First-principles data

Formula  Space group  System  Method  Remark  Result
SF<sub>4</sub> bound to hydroxylated monoclinic ZrO<sub>2</sub>(-111), areal density of bridging OH 4.5/nm²  -  coverage 0.75 per nm², reacted: split into SF3 (on O and Zr) and F (on Zr), 1 S-F bond opened  RPBE-D3//r2SCAN+rVV10  not checked against measurements; other products may be lower  reactive adsorption energy from the gas (negative if exothermic) -0.87 eV
amorphous SiO<sub>2</sub> surface with an OH density of 4.1 nm⁻²  -  reaction [C11H19O2]* + Ru(tmm)(CO)3 → [C11H19O2]Ru(tmm)(CO)2* + CO (Ru(tmm)(CO)3 = tricarbonyl(trimethylenemethane)ruthenium) at a full inhibitor layer of 2,2,6,6-tetramethyl-3,5-heptanedione (enol) (bound by Hthd + OH* → C11H19O2* + H2O; 1.4 per nm²), cell footprint 1.45 nm²  optB88-vdW//r2SCAN+rVV10  not checked against measurements; an unconfirmed saddle; one patch of a glass that a learned potential made; the reference layer relaxed to a lower form; the slab has a lower form  transition-state energy (relative to the separated reactants) 1.66 eV; activation barrier (from the adsorbed state) 2.41 eV
surface reaction AlCl3* + CuCl* ⟶ AlCl4* + Cu* on the Al-terminated (001) slab of θ-phase CuAl2  -  -  RPBE//rev-vdW-DF2  the surface itself rearranges  activation barrier from the separately adsorbed reactants 0.78 eV
polar dissociation of an isolated IrOBr<sub>3</sub> molecule to IrBr<sub>3</sub>⁺ and O⁻ by electron impact  -  -  r2SCAN-D4//ωB97X-D3(BJ)  not checked against measurements; a ground state's spin is unsure  thermochemical threshold energy at 0 K 11.63 eV
dangling-bond center P2O≡In• near the interface between HfO<sub>2</sub> and an In-terminated InP(001) substrate  -  0.9 Å into the InP from interface 2, the lower cation-terminated (001) face of InP against HfO2, total charge +1, reaction: In-H + H on an anion → bare In + H2  r2SCAN meta-GGA  one path at one site in one model; the start is hardly a minimum; only H's modes are counted; not checked against measurements  zero-point correction to the forward barrier (with hydrogen) -0.081 eV; zero-point correction to the forward barrier (with deuterium) -0.057 eV; zero-point correction to the reverse barrier (with hydrogen) -0.012 eV; zero-point correction to the reverse barrier (with deuterium) -0.009 eV; zero-point correction to the reaction energy (with hydrogen) -0.069 eV; zero-point correction to the reaction energy (with deuterium) -0.049 eV
isolated neutral P–Pd diatomic system  -  lowest electronic state found, relative to the separated-atom limit  scalar-relativistic PBE0  not checked against measurements  interaction energy (1.2 Å apart) 36.15 eV; interaction energy (1.3 Å apart) 21.57 eV; interaction energy (1.4 Å apart) 12.43 eV; interaction energy (1.5 Å apart) 6.602 eV; interaction energy (1.6 Å apart) 2.888 eV; interaction energy (1.8 Å apart) -0.857 eV
palladium arsenide Pd<sub>2</sub>As  No. 36  r2SCAN-relaxed structure, a < c < b  r2SCAN + spin-orbit coupling  -  ballistic conductance per area (across the (001) plane) 0.281 ×10¹⁵ S/m²; ballistic conductance per area (across the (100) plane) 0.298 ×10¹⁵ S/m²; ballistic conductance per area (across the (010) plane) 0.288 ×10¹⁵ S/m²; ballistic conductance per area (across the (110) plane) 0.296 ×10¹⁵ S/m²; ballistic conductance per area (across the (101) plane) 0.294 ×10¹⁵ S/m²; ballistic conductance per area (across the (011) plane) 0.289 ×10¹⁵ S/m²
HfO2  Pca21  interstitial C, in the growth that favours it most, with chemical potentials relative to the elements of 0 eV for C  r2SCAN with HSE06 band edges  a lower state may be missing; an unsure finite-size correction; not checked against measurements  formation energy with Fermi level at valence band top (charge +4) -5.06 eV